Formula	Space group	System	Theory	Remark	Result	observed
CdGeTeO6	P312	F_{O}, substitution level 1/18	PBEsol+D3(BJ)	doubtful: it includes the strain energy of another functional's geometry	substitution energy 0.19 eV	-
YPtNi(10-10) slab	P-62m	17.6 Å thick	hybrid DFT (HSE06)	doubtful: it includes the strain energy of another functional's geometry	surface energy γ 1.63 J/m2	-
BaLa3(11-20) slab	R-3m	11.2 Å thick	HISS+SOC	-	WF 2.58 eV	-
YCu4Al2(101) slab	I4/mmm	7.9 Å thick	DFT (r2SCAN)	doubtful	DOS near E_F (about ±0.2 eV) 0.335 states/eV per atom	-
Ti3Sb(101) slab	I4/mcm	9.3 Å thick	DFT (r2SCAN)	-	surface energy γ 1.55 J/m2	-
Sn2PtS6	C2/m	2D sheet, 1 ML	HSE12	-	calculated min. direct gap 3.205 eV; hole effective mass (harmonic mean over directions) 0.532 m_e	-
Hf3Si2	P4/mbm	Li_{Si}, substitution level 1/12	vdW-DF-cx	-	DOS near E_F (about ±0.4 eV) 0.716 states/eV per atom	-
HfSnS2Te2	P2/m	sheet, 1 layer	SOGGA	doubtful: it includes the strain energy of another functional's geometry	heat of formation -0.61 eV atom⁻¹	-
ZnTe(010) slab	Pmmn	13.2 Å thick	HSEsol	-	electron affinity χ 3.34 eV	ZnTe (F-43m): electron affinity = 3.5 eV (approximate value)
Au3CuIn(001) slab	P2_1/c	12.5 Å thick	r2SCAN+SOC	-	WF 4.58 eV	-
Sc3Cu	Immm	-	HISS	-	calculated electronic band gap 0.00 eV	-
Ti2RhCo5	I4/mmm	V_{Rh}^{×}, 32-site supercell	DFT (PBEsol)	-	DOS near E_F (about ±0.4 eV) 1.265 states/eV per atom; spin polarization P close to the Fermi level -36.08 %; net μ_spin per cell 15.42 μ_B; largest local spin magnetic moment μ_spin 0.996 μ_B	-
Pd4Au7	P-1	(100) surface, 9.6 Å film	DFT (r2SCAN)	-	average distance from each atom to its closest neighbor 2.767 Å; film thickness t from the outermost nuclear positions 8.829 Å; minimum atomic pair distance r_min 2.690 Å	-
RhMn3Te8	-	Rh_{Mn}^{×} in a sheet, 36-site supercell	DFT (PBEsol)	-	WF 4.70 eV	-
La6Ge3I5	P-1	neutral I vacancy (site 1 of 3), 28-atom cell	DFT (r2SCAN)	-	average nearest-neighbor outward relaxation at the defect site 0.095 Å; max. displacement of host atoms 0.097 Å	-
MgLaIrGe2	I-4m2	-	BEEF-vdW	-	DOS near E_F (about ±0.2 eV) 0.482 states/eV per atom	-